First-principles data

crystal  space group  case  theory  remark  conduction-band effective mass [mₑ]
tetragonal BaCa3Se4  No. 139  -  EV93  -  0.47
CdI2-type silicon disulfide  -  [0001]–[11-20] shear strain: +6.75%  rMS-RPBEl  -  0.38
orthorhombic Ca4SnSiO8  No. 65  -  PBEsol  -  0.42
rhombohedral ZnSc4As4S  No. 160  -  PBEsol  -  3.32
orthorhombic Al3N2P  No. 36  using the Ga3N2P cell parameters  HSE06  doubtful  0.39
cubic copper(I) tetracyanoborate (CuBC4N4)  No. 215  -  v2-sregTM  -  2.55
sulvanite-type copper tantalum sulfide  -  -  MVS  -  1.26
monoclinic gallium niobate (GaNbO4)  No. 12  under uniaxial strain of +0.75% in the [100] direction  r2SCAN  -  1.81
rhombohedral Pb4MgSe3Te2  No. 166  -  HSE06  -  0.21
monoclinic CsKI2O6  No. 6  under biaxial strain of +1.5% in the (001) plane  vdW-DF-cx  -  0.66
cubic AgCdF3  No. 221  -  LDA (VWN)  -  0.41
rhombohedral CsCuF6  No. 148  under biaxial strain of +1% in the (10-10) plane  AM05  -  3.63
rhombohedral Mg3Zn2STe4  No. 160  -  PBEsol  -  0.18
monoclinic C16H6F4N2O2  No. 14  pressure: 4 GPa  HSE06+D3(BJ)  doubtful: the cell isn't fully relaxed  3.91
ZnGa2SnO6  R3  +1% uniaxial strain along [11-20]  HSE06  -  0.24
PbBeZn2S4  P3m1  -  LDA  doubtful: the gap is so narrow that the bands may be inverted  1.16